Ru₂PtNi (Cmmm, no. 65); MACE-MPA-0 (machine-learned potential); bulk modulus B_0 280 GPa
CoGaGe (F4̄3m, no. 216); LDA; V/N 14.0 Å³ per atom
Ag₂TlInI₄ (P2/m, no. 10); PBEsol; modulus of rigidity (Hill average) 7.76 GPa; Young's modulus E in the Hill approximation 21.42 GPa; Hill-averaged Poisson ratio 0.380; longitudinal sound velocity v_l (polycrystalline) 2.457 km/s; v_t (polycrystal) 1.080 km/s
YGaH₆ (R3̄m, no. 166), +2% biaxial strain in the (0001) plane, other dimensions held; SCAN+rVV10; DOS within ~0.2 eV of E_F 0.069 states/eV per atom; strain energy 3.393 meV per atom; avg. in-plane stress (+ = tension) 3.743 GPa
NaAlSe₂ (C2/c, no. 15), +0.8% biaxial strain in the (001) plane; HISS; minimum optical phonon frequency ω_min at the Γ point (imaginary modes negative) 60.81 cm^-1
Pb4ZnS4Se (R3m); LDA; harmonic average of the effective mass of holes over crystal directions 0.642 m_0
MgWRh₂ (P4/mmm, no. 123); PBEsol; minimum optical phonon frequency ω_min at the Γ point (imaginary modes negative) 136.5 cm^-1
Cr₃WSb₈ (P422, no. 89); r2SCAN; minimum optical phonon frequency ω_min at the Γ point (imaginary modes negative) 48.39 cm^-1
VRu2 (Immm), -0.8% biaxial strain in the (100) plane; r2SCAN (remark: without LO-TO splitting); highest optical phonon frequency at Γ 239 cm^-1
CsBaCO₃F (P6̄m2, no. 187); HSE06+BSE; E_b^exc of the direct-exciton ground state 1.917 eV; BSE refractive index at 589 nm 1.665
Ba₂LaTaO₆ (C2/m, no. 12), -3% biaxial strain in the (001) plane, other dimensions held; PBEsol; minimum optical phonon frequency ω_min at the Γ point (imaginary modes negative) 88.79 cm^-1; direction-averaged optical dielectric constant 4.807; directionally averaged long-wavelength refractive index 2.192
Mn₂CoZn (P4mm, no. 99), -1.5% biaxial strain in the (100) plane; PET-OMat-S (machine-learned potential) (remark: without LO-TO splitting); highest optical phonon frequency at Γ 246 cm^-1